DFT results

* Lu2TaC2Sb (space group P63/mmc): r2SCAN net magnetic moment 0.00 μB per atom
* W18C18H (space group P-6m2), without spin polarization: r2SCAN calculated band gap 0.00 eV
* TaIr7 (space group Fm-3m), (110) surface: r2SCAN work function 4.83 eV
* Mg2InN (space group P63/mmc): r2SCAN density 4.35 g/cm³, energy above competing phases 55 meV/atom, cohesive energy 3.22 eV/atom, states at Fermi level 0.26 per eV per atom
* RuRh4Pd2 (space group R-3m): PBEsol density 12.51 g/cm³, energy above competing phases 32 meV/atom, states at Fermi level 1.56 per eV per atom
* Ag3VSe4 (space group Pmn21): HSE06 calculated least direct gap 1.28 eV, calculated band gap with spin-orbit coupling 1.01 eV
* K4SnO (space group F-43m), (311) surface: r2SCAN surface energy 0.12 J/m²
* Cs2RbAl2AsSe3 (space group Pnma): r2SCAN+rVV10 net magnetic moment 0.00 μB per atom